DFT results

At the r2SCAN meta-GGA level, Cs3H2F in Immm, no. 71 shows a lowest optical phonon at the zone centre (negative if imaginary) of 39.00 cm⁻¹, a mean electronic relative permittivity of 2.683 and a long-wavelength refractive index (mean over directions) of 1.638.

According to PET-OMat-S (machine-learned potential), SrPbTi2O6 in Pmm2 (remark: doubtful: it relaxed to a cell whose proportions differ from the given one's by over 8%) has a volume of 13.9 Å³/atom.